Calculated properties

1. 3C-silicon carbide (space group No. 216), point defect La_{C}, charge +3, La relaxed off the site: HSE06 (remark: from a small supercell, whose images affect the defect strongly) La–Si distance for the 2 nearest Si atoms among the neighbors of La and of its initial site 2.50 Å, La–Si stretching force constant for the 2 nearest Si atoms among the neighbors of La and of its initial site 14.1 eV/Å², La–C distance for the 4 nearest C atoms among the neighbors of La and of its initial site 2.59 Å, La–C stretching force constant for the 4 nearest C atoms among the neighbors of La and of its initial site 3.6 eV/Å², interatomic distance between La and the 3rd through 4th nearest of the silicon atoms neighboring it or its unrelaxed position 2.79 Å, La–Si bond-stretching force constant (3rd to 4th closest Si atoms among the neighbours of La and of its original site) 7.8 eV/Å²